DFT results

PBEsol predicts that FeNi<sub>3</sub> in I4/mmm (under biaxial strain of +1.2% in the (001) plane) has a lattice strain Δd/d<sub>0</sub> of the (001) planes of -1.411 %. PBEsol gives AgAlCo in I4mm (under biaxial strain of +4.5% in the (001) plane) a lattice strain Δd/d<sub>0</sub> of the (001) planes of -5.643 %. PBE gives MgO<sub>2</sub>Zn in P-4m2 (under biaxial strain of -1.5% in the (001) plane) a lattice strain Δd/d<sub>0</sub> of the (001) planes of 2.211 %. PBE gives O<sub>8</sub>TiZr<sub>3</sub> in I-42m (under biaxial strain of +2% in the (001) plane) a lattice strain Δd/d<sub>0</sub> of the (001) planes of -1.225 %. r²SCAN gives Pb<sub>2</sub>SSe in P4/nmm (under biaxial strain of -0.75% in the (001) plane) a lattice strain Δd/d<sub>0</sub> of the (001) planes of 0.143 %. PBE gives RbCuMnS2 in I-4m2 (-1.5% biaxial strain in the (001) plane) a lattice strain Δd/d<sub>0</sub> of the (001) planes of 1.090 %. r²SCAN predicts that BTO in I4/m (under biaxial strain of +1% in the (001) plane) has a lattice strain Δd/d<sub>0</sub> of the (001) planes of -0.718 %. PBEsol predicts that BiBrO<sub>4</sub>SbY in I4/mmm (under biaxial strain of +0.75% in the (001) plane) has a lattice strain Δd/d<sub>0</sub> of the (001) planes of -0.636 %. PBE predicts that NbO<sub>6</sub>Sr<sub>2</sub>V in P4/mmm (under biaxial strain of -0.75% in the (001) plane) has a lattice strain Δd/d<sub>0</sub> of the (001) planes of 0.447 %. PBE gives Sc3Ga2N5 in I4/mmm (-1.2% biaxial strain in the (001) plane) a lattice strain Δd/d<sub>0</sub> of the (001) planes of 0.986 %. r²SCAN gives As<sub>2</sub>CaPd<sub>2</sub> in I4/mmm (under biaxial strain of -4.5% in the (001) plane) a lattice strain Δd/d<sub>0</sub> of the (001) planes of 5.420 %. r²SCAN predicts that InSnTe<sub>2</sub> in P4/mmm (under biaxial strain of -1% in the (001) plane) has a lattice strain Δd/d<sub>0</sub> of the (001) planes of 1.300 %. PBE gives InPS4 in I-4 (+2% biaxial strain in the (001) plane) a lattice strain Δd/d<sub>0</sub> of the (001) planes of -2.030 %. PBE gives O<sub>6</sub>PbSrTi<sub>2</sub> in P4/mmm (under biaxial strain of +1.2% in the (001) plane) a lattice strain Δd/d<sub>0</sub> of the (001) planes of -0.848 %. r²SCAN predicts that WCrO6 in P4/mmm (-3% biaxial strain in the (001) plane) (remark: doubtful) has a lattice strain Δd/d<sub>0</sub> of the (001) planes of 0.696 %. r²SCAN gives CoF<sub>6</sub>Ti in Fm-3m (under biaxial strain of -4.5% in the (001) plane) (remark: not the ground state; doubtful: the cells may be in different spin or electronic states, so their differences needn't come from the stated change) a lattice strain Δd/d<sub>0</sub> of the (001) planes of 2.427 %. PBEsol predicts that AgFe<sub>2</sub>InTe<sub>4</sub> in I-42m (under biaxial strain of +1.5% in the (001) plane) has a lattice strain Δd/d<sub>0</sub> of the (001) planes of -2.168 %. PBE predicts that Ba2TiMoO6 in P4/mmm (-0.5% biaxial strain in the (001) plane) has a lattice strain Δd/d<sub>0</sub> of the (001) planes of 0.399 %. LDA gives CuTi in P4/nmm (under biaxial strain of -3% in the (001) plane) a lattice strain Δd/d<sub>0</sub> of the (001) planes of 4.125 %. PBE predicts that GeHfO<sub>8</sub>Si<sub>2</sub> in I-4m2 (under biaxial strain of +1.6% in the (001) plane) has a lattice strain Δd/d<sub>0</sub> of the (001) planes of -1.097 %. PBEsol predicts that Mo<sub>2</sub>Ta<sub>2</sub>W in I4mm (under biaxial strain of -1.5% in the (001) plane) has a lattice strain Δd/d<sub>0</sub> of the (001) planes of 1.214 %. PBEsol gives Al<sub>3</sub>CoCu in I4mm (under biaxial strain of +1% in the (001) plane) a lattice strain Δd/d<sub>0</sub> of the (001) planes of -1.382 %. PBEsol gives hafnium germanate in P-42<sub>1</sub>m (under biaxial strain of +1.2% in the (001) plane) a lattice strain Δd/d<sub>0</sub> of the (001) planes of -0.753 %. r²SCAN gives chalcopyrite CuGaSe2 in I-42d (+2.4% biaxial strain in the (001) plane) a lattice strain Δd/d<sub>0</sub> of the (001) planes of -2.850 %.